{"formula": "Fe4Zn3GaAl4", "sg": "Imm2", "xc": "hybrid DFT (HSE06)", "remark": "doubtful: it includes the strain energy of another functional's geometry", "energy of mixing from FeGaAl and FeZnAl in the I4mm structure [meV/atom]": 165.1}